First-principles data

* NiIr5Ti4 (space group P4/mmm, #123): DFT-LDA (remark: doubtful) total magnetic moment per atom 0.00 μB per atom
* IrTiBr6 (space group C2, #5): PBE+D3(BJ) total magnetic moment per atom 0.12 μB per atom
* VNiSi (space group F-43m), on the lattice of TaNiSi: DFT (PBE) total magnetic moment per atom 0.32 μB per atom
* Co2Cu (space group P4/mmm): revPBE total magnetic moment per atom 1.20 μB per atom
* CrNb2Hf2N5 (space group R3m, #160): DFT (PBEsol) total magnetic moment per atom 0.20 μB per atom
* Co3Ru (space group C2/m, #12), on the lattice of FeCo3: DFT-LDA total magnetic moment per atom 0.52 μB per atom
* Fe4TaHf (space group P63mc, #186), +1.5% biaxial strain in the (0001) plane, other dimensions held: DFT (PBE) total magnetic moment per atom 1.01 μB per atom
* NiCl2, sheet, +2.4% biaxial strain in its plane: DFT (PBEsol) total magnetic moment per atom 0.67 μB per atom